{"compound": "amorphous In₂O₃", "system": "O atom (neighbours In at 2.09 Å (which has 6 O), In at 2.09 Å (5 O), In at 2.23 Å (5 O); 3.59 Å from the defect) at an O vacancy (charge +2; the missing O was bonded to 3 In; nearest metals In at 2.5 Å, In at 2.9 Å, In at 3.2 Å, In at 3.6 Å and In at 3.8 Å)", "method": "r²SCAN with half a core hole", "remark": "such values missed their lab check; a learned potential made the glass; includes a lasting rearrangement of the glass", "O K-edge absorption onset shift relative to the same atom without the defect [eV]": 0.15, "O K-edge XANES centroid shift (same atom, with defect minus without) [eV]": 0.14}
{"compound": "isolated HfO₂(111) slab of 5 cation planes constructed from the rhombohedral R3 phase", "system": "indexed on a 5.1 × 5.1 × 5.1 Å cell, with 4 H2O taken up on each face per 44 Å² cell, faces named by its polarization as cut", "method": "r²SCAN+rVV10", "remark": "not checked against measurements; the film left that phase as it relaxed, and what it became depends on the search", "excess stress per surface in the direction of the 7.13 Å cell edge (positive values tensile) [N/m]": 5.26, "excess in-plane normal force per unit width per face perpendicular to the 7.13 Å cell edge (positive in tension) [N/m]": -6.53, "absolute excess shear stress per surface along the 7.13 Å lattice vector [N/m]": 2.07}
{"compound": "a-InGaZnO₄ at a low density of 5.24 g/cm³", "system": "O atom (bonded to 2 Ga and 1 Zn at 1.83 to 1.92 Å), non-defective cell, melt-quench realization 2", "method": "DFT (r2SCAN)", "remark": "such values missed their lab check; a learned potential made the glass", "nuclear quadrupole coupling constant C_Q of ¹⁷O [MHz]": 5.39, "asymmetry η_Q of the quadrupole coupling tensor": 0.57}
{"compound": "amorphous In-Ga-Zn oxide (In:Ga:Zn = 1:3:6)", "system": "O atom (bonded to 1 In, 1 Ga and 1 Zn at 1.85 to 2.09 Å), defect-free, quenched sample 1", "method": "LAK on r²SCAN geometries", "remark": "such values missed their lab check; a learned potential made the glass", "nuclear quadrupole coupling constant C_Q of ¹⁷O [MHz]": 3.95}
{"compound": "SiMe3(OMe) adsorbed on α-cristobalite SiO2(101) with 2.4 OSiMe3 and 2.4 OH per nm²", "system": "not dissociated, surface concentration 0.61E14 cm-2", "method": "r²SCAN+rVV10", "remark": "distant slab atoms move, so it may depend on the cell's size; one of several forms of this termination", "shortest H···O hydrogen-bond distance (surface O-H donor) [Å]": 1.70, "largest change in d(C–O) from the free to the adsorbed molecule [Å]": 0.015, "largest change in d(Si–O) from the free to the adsorbed molecule [Å]": 0.014}
{"compound": "ordered Hf₀.₅Zr₀.₅O₂", "space_group": "No. 7", "system": "Co replacing Hf, total magnetic moment 5 μB for q = 0 and 4 μB for q = -1", "method": "DFT (r2SCAN)", "remark": "the same atoms are lower as another defect; the spin is unsure; such values missed their lab check", "luminescence band width at 0 K for capture of an electron by the defect with charge 0 [eV]": 0.47}
{"compound": "H-terminated 4H-SiC(0001) (one H per surface Si atom)", "system": "etch step (*C)2SiH2 + H(g) → (*C)SiH2• + *CH (H• breaking the Si-C back bond, from the C side; once the site has reacted with 1 H2), A_cell = 0.98 nm²", "method": "rev-vdW-DF2//r²SCAN+rVV10", "remark": "not checked against measurements; on the hexagonally stacked one of this polytype's two terraces; other bonds change too", "reaction energy ΔE_r (product relative to isolated reactants) [eV]": -0.40}
{"compound": "a single Cu adatom on one layer of pseudomorphic Pd on Cu(111)", "method": "r²SCAN+rVV10", "remark": "the added element's arrangement is assumed", "shortest interatomic distance to Pd at the top of the lowest hopping barrier [Å]": 2.40, "height above the topmost atom of the clean surface at the saddle point of the lowest-barrier hop [Å]": 2.12, "q_Bader(TS), lowest-barrier hop [e]": 0.21, "unsigned Hirshfeld spin moment of the adatom in the transition state for the easiest hop [μ_B]": 0.00}